First-principles data

| Compound | Symmetry | Theory | Volume per atom [Å³ per atom] |
|---|---|---|---|
| half-Heusler IrMnSb | F-43m | GGA-PBE | 19.5 |